Simulation summary

In experiments on bulk NiLaBN (P4/nmm), the band gap is 0 eV (a metal, no gap). Calculations on the NiLaBN(100) surface (P4/nmm) (film 5.6 angstroms in thickness) with r²SCAN yield a theoretical band gap E_g of 0.00 eV.

With r²SCAN, we obtain for the Pd2Mo(0001) surface (R-3m) (film 13.4 angstroms in thickness) a theoretical band gap E_g of 0.00 eV.

With SevenNet-l3i5 (machine-learned potential), we obtain for RhIr3Cr12 (Fm-3) a formation energy per atom of -0.10 eV per atom.

Calculations on Cr4Cd2SrBaO16 (P-4m2) with r²SCAN yield a V/N of 14.8 Å³ per atom.

Calculations on the (001) surface of Ca2LaSbO6 (P21/c) (8.2 Å film) with PBEsol+D3 (remark: doubtful: the cells may differ in a second way, such as a distortion that only some of them made, so their differences needn't come from the stated change) yield a conduction band minimum below the vacuum level of 1.15 eV.

Calculations on the (001) surface of LiCrGe2O6 (C2/c) (5.1 Å film) with HSE yield a theoretical band gap E_g of 3.14 eV.

Calculations on Mn incorporated on the Pd sublattice in In2AuPd (P4/mmm) (1 in every 8 substituted) with r²SCAN yield a unit-cell edge length a of 3.417 Å, a c-axis lattice parameter of 6.456 Å, a mean distance between the dopant and its 8 nearest neighbours of 2.917 Å and a ΔV_atom/V_atom of 0.821 %.

Calculations on the Ga3Rh2Ru(101) surface (P4/mmm) (film 8.5 angstroms in thickness) with r²SCAN yield an E_vac − E_F of 4.25 eV.

Calculations on P incorporated on the S sublattice (site 3 of 4) in YKGeS4 (P2_1) (1 in every 16 substituted) with mTASK yield a total spin moment per cell of 1 μB and a maximum local spin moment of 0.342 μB.

With MS-PBEl, we obtain for Ni incorporated on the Pd sublattice in SnAgPd2 (Fm-3m) (x_Ni = 12.5%) an electronic density of states near the Fermi level (within about 0.4 eV) of 0.420 states/eV per atom.

With HSE, we obtain for the CrInO3(10-11) surface (R-3) (film 8.6 angstroms in thickness) a magnetic moment per atom of 0.40 Bohr magnetons per atom.

With HSE, we obtain for the Zn5Ir2La5(100) surface (C2/m) (film 17.2 angstroms in thickness) a theoretical band gap E_g of 0.00 eV.